freestanding HfO2 membrane with (001) faces and 2 cation layers, derived from the tetragonal P42/nmc polymorph, indices based on a 3.6 × 3.6 × 5.2 Å unit cell, bare surfaces, symmetry preserved | r2SCAN+rVV10 (remark: the same calculation in HSE06 missed its lab check; keeps its phase only while its symmetry is held; the k-mesh can miss a band edge) | ionisation energy from the bulk band edge (mean of both faces) 7.64 eV
freestanding (010)-oriented Hf0.5Zr0.5O2 thin film 6 cation layers thick, cut from the ferroelectric orthorhombic Pca2_1 phase, polar c axis, layer-by-layer Hf/Zr ordering, 4 adsorbed H2O per face per 27 Å² surface unit cell | one-shot HSE06 on r2SCAN+rVV10 orbitals and geometries (remark: not checked against measurements; some molecules are loosely bound and turn easily; sensitive to the arrangement of H; the k-mesh can miss a band edge) | IP (average of both sides) 8.61 eV | mean electron affinity of the two faces 2.72 eV | theoretical band-gap energy (counting any surface states) 5.89 eV